We ran B3LYP-D4/C-PCM on intermediate 3 for the H3PO4-mediated scission of the Si–N bond in SiF3–N(SiH3)2 (model cluster for SiNₓ) in water (2 further explicit waters, etchant at 1 mol/L, associative path; at this point: adduct) and found that its Si–N(leaving group) distance is 1.954 Å, its Si–O bond distance (new bond) is 1.658 Å and its angle subtended at the central atom by the added group and the leaving group is 89 deg.
We ran HSE06 hybrid DFT on vanadium replacing Hf in monoclinic hafnium oxide (#14) (charge +2, spin 1/2, about C1 symmetry, nucleus: O with 3 Hf at 2.14 to 2.20 Å and 1 O at 2.44 Å, with the most spin) (remark: a lower, rearranged state exists) and found that its integrated p spin density inside the atomic PAW sphere is 0.627 electrons.
When Ti diffusion along the coincident-site Ru(0001)/TiN(111) heterointerface (N-terminated TiN) (commensurate 16:13 interface supercell, rotated 13.9°, TiN strained 0.3%/0.3%) is calculated with r2SCAN meta-GGA (remark: this method missed its lab check; an idealized interface), the diffusion barrier of the Ti_RuV_Ru pair along [2-1-10] is 2.64 eV and the diffusion barrier of the Ti_RuV_Ru pair along [01-10] is 2.64 eV.
When the reaction Co(Me-amd)2* → Co(CH3NC(CH2)NCH3)(Me-amd)* + H* on Si-terminated CoSi2(111) precovered with 5.4 CH3 per nm² (1.49 nm² cell, Me-amd: N,N'-dimethylacetamidinate) is calculated with optB88-vdW//rev-vdW-DF2 (remark: the same calculation in rev-vdW-DF2 missed its lab check on clean surfaces' barriers; the surface itself rearranges; an adsorbed state may be short-lived), the barrier height from the adsorbed reactant to the transition state is 1.33 eV.
We ran rev-vdW-DF2 on an ordered monolayer of the silanetriol C10H7F17O3Si (O-H* + R-Si(OH)3 → O-Si(OH)2R* + H2O, R = 1H,1H,2H,2H-perfluorodecyl) on hydroxylated rutile SnO2(110), with 4.7 terminal OH and 4.7 bridging OH per nm² (remark: this kind of calculation missed its lab check; sensitive to the slab's thickness; the silanes aren't cross-linked) and found that its grafting density σ with the lower energy per molecule (tested at 2.33 and 3.11) is 3.11 molecules/nm².
We ran r²SCAN+rVV10 on rescaled rev-vdW-DF2 geometries on Cl absorbed interstitially beneath the Si-terminated (021) surface of C49 TiSi2 (axes a < c < b, 1.2 Cl atoms/nm², most stable site 2.37 to 4.73 Å deep) (remark: the same calculation in rev-vdW-DF2 missed its lab check on pure metals; the real surface would probably be partly covered by its own adatoms; metastable, as a structure with a displaced host atom lies over 1 eV lower) and found that its ΔE_abs = E(host + Cl) + ½ E(H2, gas) − E(host) − E(HCl, gas) is 6.75 eV and its relative energy (on-surface chlorine taken as zero) is 8.22 eV.
We ran rev-vdW-DF2//r²SCAN+rVV10 on the OH/β-Si3N4(10-10) adsorption system, bare surface (non-dissociative adsorption, θ = 0.76 nm⁻²) (remark: not checked against measurements) and found that its adsorption energy, negative when adsorption is favourable is -5.65 eV.
When an In atom (neighbours O at 2.08, 2.17, 2.22, 2.34 and 2.36 Å; H at 1.83 Å; nearest metal Zn at 2.91 Å; 1.83 Å from the defect) at interstitial H (charge -1; as H on metal; nearest metals In at 1.8 Å, In at 1.9 Å, Zn at 2.9 Å, Zn at 3.0 Å and Zn at 3.2 Å) in a-InZnO (In:Zn = 1:1) is calculated with r2SCAN meta-GGA (remark: such values missed their lab check, which had only other elements; a learned potential made the glass; usually not the lowest form at this charge), the QCC C_Q for In-115 is -210 MHz and the quadrupolar asymmetry parameter ηQ is 0.81.
We ran r2SCAN meta-GGA on B bound to the Ni vacancy in Al3Ni2 (#164) (B coordinated by 8 Al and 3 Ni) and found that its d_min(B-Al) is 2.37 Å, its d_min(B-Ni) is 2.61 Å and its off-centre distance of boron from the closest ideal nickel site (vacated) is 0.07 Å.
When Co replacing C (Co_C) in 3C-silicon carbide (charge state +2, 1 unpaired electron, off-center Co, resembling a vacancy-interstitial pair, phonon-carrier scattering neglected, defect concentration 1×10²⁰ cm⁻³) is calculated with HSE06 (partly with r²SCAN force constants) + T-matrix and Boltzmann transport (remark: the same calculation in r2SCAN missed its lab check on dopants that give free carriers; the defect's scattering is probably a little low; leaves out scattering by the defect's spin or reorientation; may not be converged in the phonon mesh; from a small supercell, whose images affect the defect strongly; rough, as a distortion around the defect is nearly unstable), the κ_lat(200 K) is 175 W/(m K), the κ_lat(400 K) is 123 W/(m K) and the κ_lat(600 K) is 96.9 W/(m K).
When O2 adsorbed on Al-terminated NiAl(100) is calculated with detailed balance with unit sticking on optB88-vdW//rev-vdW-DF2 (remark: the same calculation in rev-vdW-DF2 missed its lab check on binding energies; some starts fell apart, so it may be short-lived), the log10 of the rate constant for desorption in s⁻¹ at 200 °C is -26.9, the log10 of the rate constant for desorption in s⁻¹ at 300 °C is -19.4 and the log10 of the rate constant for desorption in s⁻¹ at 400 °C is -14.2.
We ran ωB97M-V//ωB97X-D3(BJ) on gaseous IrH(CH3O)Cl3 and found that its multiplicity of the most stable spin state is 3.